Simulation summary

GaS, ultrathin sheet | PBE | calculated band gap 2.26 eV
WMo2Ni2(100) slab in C2/m, 11.9 Å thick film | PBE | surface formation energy 2.75 J/m2
wurtzite GaSb | PBE | a 4.377 angstrom | lattice parameter c 7.208 angstrom | ρ 5.317 g/cc | average nearest-neighbour interatomic distance 2.686 angstrom | average distance from Ga to its 4 nearest neighbors 2.688 angstrom [experiment: GaSb (F-43m): density 5.6 g/cm³ (solid at its melting point)]
tetragonal zircon BiVO4(110) slab, 5.2 Å thick film | PBEsol | electron affinity (EA) 4.53 eV